Compound & Case & Method & Remark & Result \\
\hline
C–Xe pair (neutral atoms, isolated) & lowest-lying state found, measured from the free-atom dissociation limit & scalar-relativistic ωB97M-V & not checked against measurements & V(r = 0.15 Å) 10570.6 eV; V(r = 0.2 Å) 6126.4 eV; V(r = 0.25 Å) 3800.2 eV; V(r = 0.3 Å) 2506.3 eV; V(r = 0.35 Å) 1749.6 eV; V(r = 0.4 Å) 1272.1 eV \\
Cs–Re pair (neutral atoms, isolated) & lowest-lying state found, measured from the free-atom dissociation limit & scalar-relativistic CCSD(T) & not checked against measurements & V(r = 1.1 Å) 215.3 eV \\
N–Hg pair (neutral atoms, isolated) & lowest-lying state found, measured from the free-atom dissociation limit & scalar-relativistic MP2 & not checked against measurements & V(r = 1.8 Å) 1.860 eV; V(r = 2 Å) 0.996 eV; V(r = 2.2 Å) 0.578 eV; V(r = 2.4 Å) 0.336 eV \\
Be–Mn pair (neutral atoms, isolated) & lowest-lying state found, measured from the free-atom dissociation limit & scalar-relativistic ωB97M-V & not checked against measurements & V(r = 0.35 Å) 617.6 eV; V(r = 0.4 Å) 438.9 eV; V(r = 0.45 Å) 322.9 eV; V(r = 0.5 Å) 243.3 eV; V(r = 0.6 Å) 141.7 eV; V(r = 0.7 Å) 82.37 eV \\
Ni–Nb pair (neutral atoms, isolated) & lowest-lying state found, measured from the free-atom dissociation limit & scalar-relativistic CCSD(T) & not checked against measurements & V(r = 0.7 Å) 539.4 eV; V(r = 1.1 Å) 62.57 eV; V(r = 1.2 Å) 36.89 eV; V(r = 1.3 Å) 21.06 eV; V(r = 1.4 Å) 11.49 eV; V(r = 1.5 Å) 5.678 eV \\
Co–Lu pair (neutral atoms, isolated) & lowest-lying state found, measured from the free-atom dissociation limit & scalar-relativistic ωB97M-V & not checked against measurements & V(r = 1.3 Å) 23.89 eV; V(r = 1.4 Å) 13.21 eV; V(r = 1.5 Å) 6.961 eV; V(r = 1.6 Å) 3.408 eV; V(r = 1.8 Å) 0.478 eV; V(r = 2 Å) -0.571 eV \\
an isolated pair of neutral O and La atoms & lowest electronic state found, relative to the separate atoms & scalar-relativistic r2SCAN & not checked against measurements; r2SCAN's free La atom has a configuration that isn't the lowest in CCSD(T) & V(r = 1.4 Å) -2.167 eV; V(r = 1.5 Å) -5.421 eV \\
an isolated pair of neutral B and Ag atoms & lowest electronic state found, relative to the separate atoms & scalar-relativistic CCSD(T) & not checked against measurements & V(r = 0.9 Å) 57.38 eV; V(r = 1 Å) 34.15 eV; V(r = 1.1 Å) 20.48 eV; V(r = 1.2 Å) 12.14 eV; V(r = 1.3 Å) 6.868 eV; V(r = 1.4 Å) 3.463 eV \\